Relaxed structures from a DFT study of the aqueous cleavage of the Si-O bond of SiF3-OHf(OH)3 (a cluster model of a silicate of Hf) by HF2⁻; 3 further explicit waters

They can include metastable forms and fragments. Learned potentials proposed many of the starting structures.

The reactants' complex (5 F, 10 H, 1 Hf, 7 O and 1 Si atoms, charge -1, singlet), relaxed in B3LYP-D4 in a continuum of water:
24
pbc="F F F"
O -0.964 -2.593 -1.22
Hf -0.296 -1.343 0.185
O 0.015 -2.624 1.638
O 1.807 -1.541 -0.509
O -2.101 -0.529 0.76
Si -3.099 0.587 1.207
F -2.6 1.446 2.456
F -3.424 1.659 0.071
F -4.521 0.01 1.647
F 0.119 2.397 0.118
F 2.108 0.035 -2.365
O 0.549 0.352 1.465
O -0.254 0.329 -1.351
O 2.551 2.383 -1.079
H -1.278 -2.371 -2.106
H 0.397 -2.882 2.484
H 2.506 -1.468 0.159
H 2.052 -0.907 -1.294
H 0.423 1.263 1.015
H 1.484 0.284 1.709
H 0.583 0.282 -1.899
H -0.203 1.222 -0.891
H 2.463 1.54 -1.581
H 1.683 2.47 -0.621

The products' complex (5 F, 10 H, 1 Hf, 7 O and 1 Si atoms, charge -1, singlet), relaxed in B3LYP-D4 in a continuum of water:
24
pbc="F F F"
O -1.592 0.384 -0.505
Hf -1.19 -1.672 0.375
O -2.981 -1.439 1.257
O 0.708 -1.449 -0.87
O 0.037 -0.326 1.657
Si 1.762 2.262 -0.559
F 2.274 0.604 -0.54
F 1.196 3.864 -0.573
F 3.173 2.707 0.278
F 2.567 2.492 -2.038
F 0.356 1.765 -1.485
O -0.516 -3.17 1.525
O 0.896 1.935 0.944
O -1.809 -2.757 -1.197
H -2.38 0.51 -1.054
H -3.618 -0.734 1.077
H 0.648 -1.62 -1.822
H -0.855 0.928 -0.897
H -0.107 -3.101 2.397
H 0.386 0.606 1.356
H 0.299 2.652 1.194
H 1.299 -0.657 -0.757
H -1.285 -3.05 -1.955
H 0.733 -0.733 2.195

An intermediate (5 F, 10 H, 1 Hf, 7 O and 1 Si atoms, charge -1, singlet), relaxed in B3LYP-D4 in a continuum of water:
24
pbc="F F F"
O -0.519 -0.278 -2.197
Hf 0.977 -1.157 -0.724
O 1.971 -1.564 0.97
O 0.76 -3.006 -1.476
O 0.543 0.82 0.163
Si 0.163 1.634 1.744
F 1.272 2.851 1.359
F 1.375 0.704 2.501
F -1.087 2.504 0.938
F -0.225 2.385 3.202
F -0.976 0.382 2.082
O 2.474 -0.535 -1.912
O -2.319 1.391 -1.215
O -1.016 -1.597 0.395
H -1.233 0.336 -1.842
H 1.943 -0.874 1.659
H 0.063 -3.655 -1.317
H -0.946 -0.887 -2.819
H 3.364 -0.297 -1.62
H -3.109 0.927 -0.896
H 0.627 1.498 -0.524
H -1.914 1.789 -0.411
H -1.138 -0.913 1.101
H -1.05 -2.459 0.84

An intermediate (5 F, 10 H, 1 Hf, 7 O and 1 Si atoms, charge -1, singlet), relaxed in B3LYP-D4 in a continuum of water:
24
pbc="F F F"
O 0.152 1.958 1.852
Hf 0.056 -0.106 1.478
O 1.13 -0.758 3.012
O -1.756 -0.443 2.244
O -0.562 0.476 -0.546
Si -0.419 -0.017 -2.326
F -0.147 1.628 -2.668
F -0.243 -0.401 -3.969
F 1.282 -0.244 -2.084
F -2.097 0.198 -2.509
F -0.974 3.252 0.214
O 0.088 -2.101 0.49
O -0.639 -1.708 -1.874
O 2.071 0.127 0.375
H -0.47 2.734 0.987
H 2.058 -0.957 3.188
H -2.613 -0.262 1.835
H 0.022 2.28 2.757
H 0.924 -2.591 0.516
H -0.206 -2.034 -0.507
H -0.842 1.411 -0.531
H -1.559 -1.988 -1.979
H 1.938 -0.004 -0.598
H 2.804 -0.448 0.644

An intermediate (5 F, 10 H, 1 Hf, 7 O and 1 Si atoms, charge -1, singlet), relaxed in B3LYP-D4 in a continuum of water:
24
pbc="F F F"
O -1.443 -1.843 -2.015
Hf -0.649 -1.092 -0.336
O -1.093 -2.638 0.848
O 1.377 -1.994 -0.776
O -2.021 0.254 0.195
Si -2.604 1.598 0.895
F -3.473 1.516 2.286
F -2.267 3.077 0.262
F -4.059 1.585 0.021
F -1.188 1.798 1.897
F 2.755 -0.142 -1.76
O 0.569 -0.105 1.304
O 0.327 0.572 -1.6
O 3.072 0.604 0.723
H -1.681 -1.38 -2.83
H -0.898 -2.745 1.789
H 1.824 -2.43 -0.033
H 2.043 -1.345 -1.187
H 0.062 0.668 1.644
H 1.506 0.2 1.124
H 1.315 0.424 -1.749
H 0.235 1.465 -1.232
H 3.23 1.559 0.779
H 3.058 0.393 -0.25

An intermediate (5 F, 10 H, 1 Hf, 7 O and 1 Si atoms, charge -1, singlet), relaxed in B3LYP-D4 in a continuum of water:
24
pbc="F F F"
O -1.905 -1.095 1.388
Hf 0.272 -0.548 1.299
O 0.364 0.437 3.05
O 0.643 -2.393 2.087
O -0.452 0.785 0.057
Si -1.454 1.268 -1.232
F -2.462 1.697 -2.544
F -0.148 2.11 -2.011
F -1.03 -0.175 -2.154
F -1.947 2.688 -0.429
F -2.815 0.378 -0.555
O 0.448 -1.716 -0.7
O 2.382 1.459 -1.397
O 2.357 -0.028 0.742
H -2.198 -2.019 1.414
H 0.21 1.388 3.143
H 0.509 -3.283 1.737
H -2.394 -0.624 0.66
H -0.116 -1.244 -1.369
H 2.72 0.98 -2.17
H 0.226 -2.659 -0.734
H 1.442 1.674 -1.614
H 2.42 0.553 -0.088
H 2.927 0.368 1.42

An intermediate (5 F, 10 H, 1 Hf, 7 O and 1 Si atoms, charge -1, singlet), relaxed in B3LYP-D4 in a continuum of water:
24
pbc="F F F"
O 2.305 -0.218 -0.329
Hf 0.811 -0.833 1.317
O 2.219 -0.653 2.676
O 1.109 -2.772 0.861
O -0.503 -0.71 -0.491
Si -1.977 0.043 -1.16
F -3.013 -1.023 -0.381
F -3.238 0.887 -1.891
F -1.832 -0.972 -2.504
F -2.013 1.109 0.169
F 1.344 1.998 -1.126
O 0.405 1.431 1.225
O -0.832 1.272 -2.054
O -0.782 -0.947 2.54
H 3.23 -0.138 -0.049
H 3.015 -0.383 3.141
H 0.551 -3.294 0.269
H 2.05 0.66 -0.752
H -0.558 1.529 1.062
H 0.817 1.827 0.407
H -0.203 -1.39 -1.115
H 0.075 1.572 -1.659
H -1.69 -1.058 2.227
H -1.291 2.063 -2.38

An intermediate (5 F, 10 H, 1 Hf, 7 O and 1 Si atoms, charge -1, singlet), relaxed in B3LYP-D4 in a continuum of water:
24
pbc="F F F"
O 2.207 -0.456 -0.358
Hf 0.681 -0.534 1.338
O 2.163 -0.266 2.641
O 0.688 -2.533 1.344
O -0.733 -0.61 -0.507
Si -2.359 -0.919 -0.793
F -2.862 -2.372 -1.349
F -3.481 0.232 -0.492
F -2.226 -0.368 -2.378
F -2.546 -1.487 0.788
F 0.854 0.017 -2.4
O 0.623 1.69 0.843
O 0.898 2.494 -1.649
O -0.877 -0.146 2.549
H 2.925 0.186 -0.24
H 2.618 0.548 2.897
H 0.021 -3.132 0.982
H 1.787 -0.269 -1.265
H -0.113 2.175 1.246
H 0.715 2.039 -0.099
H -0.218 -0.344 -1.338
H 0.85 1.589 -2.067
H -1.736 -0.509 2.277
H 0.122 2.975 -1.973

The reactants' complex (5 F, 10 H, 1 Hf, 7 O and 1 Si atoms, charge -1, singlet), relaxed in B3LYP-D4 in a continuum of water:
24
pbc="F F F"
O -0.791 1.804 2.049
Hf -0.214 0.045 1.258
O -3.277 -0.931 -0.935
O 0.619 -0.709 2.929
O 1.546 0.821 0.41
Si 2.442 1.848 -0.344
F 3.462 1.2 -1.388
F 3.384 2.697 0.635
F 1.645 2.962 -1.167
F 1.66 -1.627 -2.115
F 0.703 0.34 -2.77
O -1.013 0.568 -0.812
O 0.534 -1.857 0.195
O -2.045 -0.891 1.418
H -0.242 2.599 2.079
H -4.104 -0.426 -0.909
H 1.082 -1.557 2.974
H 0.985 -1.797 -0.696
H -0.394 0.506 -1.588
H -1.851 0.101 -1.061
H 1.2 -0.632 -2.47
H -0.11 -2.578 0.132
H -2.983 -1.01 0.015
H -2.239 -1.479 2.161

The reactants' complex (5 F, 10 H, 1 Hf, 7 O and 1 Si atoms, charge -1, singlet), relaxed in B3LYP-D4 in a continuum of water:
24
pbc="F F F"
O -0.977 -2.633 -1.196
Hf -0.296 -1.355 0.164
O 0.036 -2.624 1.651
O 1.802 -1.557 -0.539
O -2.094 -0.532 0.745
Si -3.095 0.578 1.198
F -2.584 1.457 2.428
F -3.451 1.634 0.056
F -4.504 -0.008 1.669
F 0.104 2.384 0.131
F 2.119 0.05 -2.364
O 0.558 0.329 1.453
O -0.251 0.328 -1.364
O 2.548 2.382 -1.042
H -1.338 -2.498 -2.082
H 0.427 -2.547 2.53
H 2.502 -1.504 0.131
H 2.054 -0.909 -1.311
H 0.421 1.245 1.013
H 1.498 0.264 1.681
H 0.59 0.29 -1.905
H -0.208 1.217 -0.896
H 2.466 1.545 -1.556
H 1.675 2.464 -0.594
